Simulation summary

crystal; space group; method; cell volume per atom [Å³ per atom]
monoclinic Mg5STe3Se; #8; DFT-r2SCAN; 29.6
Mg5Zr2Ta2; Immm; DFT-HSE06; 21.4